First-principles data

According to RPA@r2SCAN, Co2TiSi2 [I4/mmm, No. 139] has a formation energy of -0.48 eV per atom.

According to TM, InBSb2 [P-4m2, No. 115] has a volume of 25.1 Å³ per atom.

At the HSE03+SOC level, In4NAs3 [Pmm2, No. 25] (on the lattice of In4NP3) shows a density of states within about 0.2 eV of the Fermi level of 0.021 states/eV per atom.

At the r2SCAN level, pyrite-type NiS2 [Pa-3, No. 205] shows a density of 4.663 g/cm³, a mean distance to the nearest neighbour of 2.157 Å, a lattice constant a of 5.593 Å and a mean distance from the Ni site to its 6 nearest neighbours of 2.357 Å. Experiment gives NiS2 (Pa-3) a density of 4.435 g/cm³ (300 K) and a = 5.68 Å (cubic).

According to EAM (force field), Ti2W5 [R-3m, No. 166] has a bulk modulus of 220 GPa.

At the r2SCAN+SOC level, V2CAl [R-3m, No. 166] shows a calculated band gap of 0.00 eV. Experimentally, V2CAl (MAX phase, P63/mmc) has a band gap of 0 eV (a metal, no gap).

At the HISS+SOC level, In2SnGeTe4 [P2/m, No. 10] shows a density of states within about 0.2 eV of the Fermi level of 0.350 states/eV per atom.

According to PBEsol, Ba2Li [I4/mcm, No. 140] (remark: without LO-TO splitting) has a highest zone-center phonon of 214 cm⁻¹.

At the HSE06 level, KCuAl2Se4 [I-4, No. 82] shows a lowest optical phonon at the zone centre (negative if imaginary) of 40.13 cm⁻¹.

At the r2SCAN level, delta-NbNi3 (+1.6% biaxial strain in the (010) plane) (remark: without LO-TO splitting) shows a highest zone-center phonon of 266 cm⁻¹.

At the PET-OMAD-S (machine-learned potential) level, Mg2HfZr3In6 [I4mm, No. 107] (at 4.5 GPa) shows a volume of 20.3 Å³ per atom.

At the BEEF-vdW level, W3TiCN3 [P4mm, No. 99] shows a calculated band gap of 0.00 eV.

At the HSE06 level, Zn2OS [Cm, No. 8] shows a calculated band gap of 2.12 eV. As measured, ZnO0.5S0.5 (alloy) has a band gap of 2.6 eV (films by pulsed laser deposition and ALD).

According to r2SCAN, Mg4Zn4S5Se3 [R3m, No. 160] has an electron effective mass of 0.22 electron masses.

At the r2SCAN level, CdRhF6 [R-3, No. 148] (on the lattice of HgRhF6) shows a mean distance to the nearest neighbour of 1.958 Å and a mean distance from the Cd site to its 6 nearest neighbours of 2.235 Å.

According to r2SCAN, Pb4Ge3Sn [R3m] has a density of 7.228 g/cm³, a mean distance to the nearest neighbour of 2.699 Å, a lattice constant a of 4.522 Å, a lattice constant c of 45.36 Å and a mean distance from the Pb site to its 4 nearest neighbours of 2.866 Å.